[SCAN+rVV10] Ca2PtO4 in No. 55, (100) surface, 11.4 Å thick film: CBM depth below vacuum = 3.8 eV
[PBEsol] YScSb2 in No. 59: lowest Γ-point phonon frequency excluding acoustic modes (imaginary reported as negative) = 60.21 cm^-1
[r²SCAN+SOC] Nb4VC5 in No. 12, (110) surface, 5.9 Å thick film (remark: doubtful: it includes the strain energy of another functional's geometry): E_surf = 3.2 J/m^2
[r2SCAN] ThPtAl in No. 157: a-axis length = 7.303 Å, unit cell dimension c = 4.166 Å
[PBEsol] MgZnGa in No. 187, (11-20) surface, 13.0 Å thick film: E_surf = 0.9 J/m^2
[BLYP] Y3LuSi4 in No. 8: N(E) within ~0.4 eV of EF = 0.550 states/eV per atom
[r2SCAN] Nb3VIr4 in I4/mmm: N(E) within ~0.4 eV of EF = 0.874 states/eV per atom, E_mix (ref. NbIr and VIr, both P4/mmm) = 23.15 meV per atom
[HSE06] Sc4Pd2AgIn in No. 166, (10-10) surface, 4.1 Å thick film (remark: doubtful: it includes the strain energy of another functional's geometry): E_surf = 1.3 J/m^2
[HISS] In6Al7 in R-3m, (10-11) surface, 4.8 Å film: N(E) within ~0.2 eV of EF = 0.459 states/eV per atom
[PET-OMat-S (machine-learned potential)] Cu3SbSe4 in No. 121, substitutional Mg impurity at the Sb site (MgSb), 1/4 substitution: substitution energy = -1.5 eV
[PET-MAD-S 1.6 (machine-learned potential)] Y2Sb in No. 129, (101) surface, 11.7 Å thick film: E_surf = 1.3 J/m^2
[r2SCAN] NaAlSi in No. 129: N(E) within ~0.4 eV of EF = 0.110 states/eV per atom